| Crystal | Symmetry | System | observed | Functional | Remark | Result |
|---|---|---|---|---|---|---|
| anticotunnite lithium sulfide | - | - | bulk modulus = 137 GPa (anti-PbCl2 type) | PBEsol | - | bulk modulus 44 GPa |
| TlSe-type InGaSe2 | - | at a pressure of 1 GPa | - | r2SCAN | - | relative volume change -3.141 % |
| Bi4 Si3 | P-43m | at a pressure of 2 GPa | - | HSE06 | - | calculated band-gap energy 0.3 eV |
| Mo1 S4 Sn1 | Pmma | - | - | PBEsol | doubtful: the cell's symmetry or starting geometry may have kept it from a lower structure | E_form -0.4 eV atom⁻¹ |
| C1 Ge2 Os2 Y2 | C2/m | lattice fixed to that of Y2Fe2CGe2 | - | BEEF-vdW | - | calculated band-gap energy 0.0 eV |
| Heusler HfNi2Sn | - | - | - | PBEsol+DMFT | - | highest long-lived on-site d-electron moment in the paramagnetic (PM) phase 0.056 Bohr magnetons; maximum instantaneous local moment of a d shell 0.969 Bohr magnetons; quasiparticle mass renormalisation 1.196 |
| C14H12N2S4 | P-1 | - | - | LDA | doubtful: it includes the strain energy of another functional's geometry | E_form 0.0 eV atom⁻¹ |
| tetragonal WO3 | P4/ncc | -0.75% uniaxial strain along [001] | unstrained WO3 (P21/c): refractive index = 2.3 | r2SCAN | - | lowest photon energy hν with α ≥ 10 μm⁻¹ 2.289 eV; n(589 nm) 3.059; n(193 nm) 1.131; 193 nm extinction coefficient 1.137 |
| Zr6MnSn2 | P-62m | at 8 GPa | - | HSE06 | - | mean atomic volume 20 Å^3/atom |
| Fe8 Pd1 Pt3 | P2/m | - | - | HSE06 | - | net spin moment 2.3 μB/atom |
| Sc3Zn4 | I4/mmm | - | - | PBEsol | - | average DOS within approximately ±0.2 eV of the Fermi level 0.870 states/eV per atom; isotropic shear modulus μ (Hill approximation) 46.85 GPa; Young's modulus (Voigt–Reuss–Hill average) 117.4 GPa; C11 116.3 GPa; C12 48.19 GPa; C13 65.82 GPa |
| Hg3 Pb2 S2 Te3 | Cm | lattice fixed to that of Cd2Hg3S2Te3 | - | B3PW91 | - | calculated band-gap energy 1.2 eV |
| ZrPt2Si2 | I4/mmm | on the lattice of ZrNi2Si2 | - | PBEsol | - | mean nearest-neighbour (NN) spacing 2.324 Å; ⟨d⟩ from the Pt site to its 4 NNs 2.315 Å |
| PtAgNi2Al4 | Amm2 | - | - | MACE-MPA-0 (machine-learned potential) | - | isotropic shear modulus μ (Hill approximation) 43.03 GPa; Young's modulus (Voigt–Reuss–Hill average) 117.5 GPa; Poisson's ratio (Voigt–Reuss–Hill average) 0.366; speed of sound (longitudinal, polycrystalline) 5.052 km/s; polycrystalline transverse sound velocity 2.323 km/s; Debye temperature (elastic) 325.3 K |
| In2Si2O7 | Fd-3m | +3.6% shear strain between [001] and [110] | - | PET-OMAD-S (machine-learned potential) | - | E_strained − E_unstrained 3.121 meV/atom; stress in shear 2.879 GPa |
| Co5 Cu1 Ti6 | Immm | - | - | PBEsol | - | E_form -0.3 eV atom⁻¹ |
| Al1 Ba1 In2 Mn1 | P4/mmm | - | - | r2SCAN | - | calculated band-gap energy 0.0 eV |
| Gd1 Rb1 S1 Se1 | P2/m | lattice fixed to that of CsGdSeS | - | r2SCAN | - | Debye temperature (elastic) 219.7 K |
| Ca1 In1 La1 Sn1 | Amm2 | - | - | r2SCAN | - | density 5.390 g/cm^3; mean nearest-neighbour (NN) spacing 3.143 Å; lattice parameter a 4.481 Å; lattice constant b 4.801 Å; c-axis lattice parameter 11.81 Å; ⟨d⟩ from the In site to its 2 NNs 2.958 Å |
| Ta5 Ti2 W1 | P-4m2 | - | - | PBEsol | without LO-TO splitting | highest optical phonon frequency at Γ 252 1/cm |
| MgHg2Zn3Te6 | P3m1 | - | - | SevenNet-l3i5 (machine-learned potential) | - | isotropic shear modulus μ (Hill approximation) 13.98 GPa; Young's modulus (Voigt–Reuss–Hill average) 37.23 GPa; C11 54.31 GPa; C12 29.59 GPa; C13 23.00 GPa; C33 71.76 GPa |
| Ag1 Al6 Co5 | Cmmm | - | - | LAK | - | net spin moment 0.3 μB/atom |
| Co3 Fe1 Si2 | Cm | Cm ordered phase, 38% dissimilar pairs | - | PET-OMat-S (machine-learned potential) | - | isotropic shear modulus μ (Hill approximation) 58.54 GPa; Young's modulus (Voigt–Reuss–Hill average) 160.0 GPa; highest zone-center phonon frequency of the computed cell 386.5 1/cm; Poisson's ratio (Voigt–Reuss–Hill average) 0.367; speed of sound (longitudinal, polycrystalline) 6.136 km/s; polycrystalline transverse sound velocity 2.814 km/s |
| Mg4Sc5Ni | P4/mmm | -1% uniaxial strain along [001] | - | vdW-DF-C09 | - | mean atomic volume 21 Å^3/atom |